{"compound": "the aqueous cleavage of the Ga-N bond of GaF2(H2O)-NHGa(OH)2(H2O) (a cluster model of GaN) by H3PO4", "system": "3 further explicit waters, etchant at 1 mol/L, a path on which the metal first binds the new group", "method": "LC-ωPBE-D3(BJ)/SMD//B3LYP-D4", "remark": "this method missed its lab check; includes the metal's uptake of water; the metal may hold too few waters; forms with a further bridge, which can be much lower, were left out", "ΔG(separated reactants → reactant complex) at 25 °C [kJ mol⁻¹]": -23.7, "Gibbs free energy of the first transition state (Ga-O bond formation) relative to the separated reactants at 25 °C [kJ mol⁻¹]": -7.7, "ΔG(INT) relative to isolated reactants (bond unbroken, new metal-bound group other than H₂O, T = 25 °C) [kJ mol⁻¹]": -39.8, "free energy of the second transition state (Ga–N bond breaking and 2 hydrogen transfers) with respect to the isolated reactants at 25 °C [kJ mol⁻¹]": 29.6, "ΔG(separated reactants → product complex) at 25 °C [kJ mol⁻¹]": -67.2}